Calculated properties

crystal & system & theory & remark & work function [eV] & experiment \\
\hline
rhombohedral Bi(10$\bar{1}$1) surface & 11.3 Å film & PBE & doubtful & 4.28 & Bi (rhombohedral, R-3m): work function = 4.4 eV (photoelectric) \\
In1 Lu2 Pd2 & film with its surfaces parallel to the (100) planes, about 8 Å thick (on the ordered crystal's own axes), with Hf for the outermost Lu & PBEsol & - & 4.03 & - \\